Calculations on Sb substituting for Ge (site 1 of 2) in Y8Ge5Sn in I-4 (1 in 10) with r²SCAN yield a density of electronic states g(E) within roughly 0.4 eV on either side of the Fermi level of 0.522 states/eV per atom.
With GGA-PBEsol, we obtain for Co$_4$NbW in P-3m1 a density of electronic states g(E) within roughly 0.4 eV on either side of the Fermi level of 1.486 states/eV per atom.
Calculations on AsMo$_4$P$_7$ in P1 with r²SCAN yield an average As nearest-neighbor distance of 2.252 Å.
Calculations on HfN$_2$W$_3$ in P4mm with HSE yield a compression modulus of 328 GPa.
Calculations on neutral antisite Hg on the Te sublattice (next to 3 Cd and 1 Hg) in Cd$_4$HgS$_3$Te$_2$ in Cm (30-atom supercell, referenced to the pure elements) with rev-vdW-DF2 (remark: doubtful: it includes the strain energy of another functional's geometry) yield an E$_{form}$ of 1.63 eV.
With GGA-PBEsol, we obtain for the (10-10) surface of Ni7Cu2 in P-62m (11.7 Å film) an E$_{vac}$ − E$_F$ of 5.11 eV.
With r²SCAN, we obtain for Ge substituting for Ga in TlGaO2 in C2/m (1 in 6) (remark: doubtful) a length of lattice vector c of 8.362 Å and a relative change in mean atomic volume of -4.378 %.
With r²SCAN, we obtain for the (010) surface of RhTa$_5$ in Cmmm (film 13.6 angstroms in thickness) a density of electronic states g(E) within roughly 0.2 eV on either side of the Fermi level of 0.903 states/eV per atom.
With optPBE-vdW, we obtain for the (001) surface of AgCu$_3$ in Imma (film 14.8 angstroms in thickness) (remark: doubtful: it includes the strain energy of another functional's geometry) a γ$_{surf}$ of 1.01 J/m².
With LDA+SOC, we obtain for a substitutional Al impurity at the Ga site in CuGaGe in F-43m (on 1 of 8 sublattice sites) a density of electronic states g(E) within roughly 0.4 eV on either side of the Fermi level of 0.337 states/eV per atom.
Calculations on a substitutional Pt impurity at the Rh site in InRhSrZn in R3m (on 1 of 8 sublattice sites) with DFT-LDA yield a density of electronic states g(E) within roughly 0.4 eV on either side of the Fermi level of 0.549 states/eV per atom.
With GGA-PBEsol, we obtain for the (001) surface of ZrNiGe in Pnma (10.9 Å film) a density of electronic states g(E) within roughly 0.2 eV on either side of the Fermi level of 0.688 states/eV per atom.